{"formula": "dried amorphous SiO2 substrate with exposed, strained silicon sites and 1.4 × 10¹⁴ free OH groups per cm²", "case": "C atom (bonded to H, N and C, and to Si of the surface) of intact adsorbed pyrrole, 0.69 nm⁻² coverage", "xc": "r²SCAN on r²SCAN+rVV10 geometries", "remark": "one small patch, and a learned potential made the glass; the surface is metastable, as it has a lower form", "atoms-in-molecules (AIM) charge on C in the ground state [e]": -0.04, "C Bader charge (core-hole state, incl. hole charge) [e]": -0.92, "change in adsorbate Bader electron population from the ground state to the core-hole state (overestimates electron transfer)": 0.16}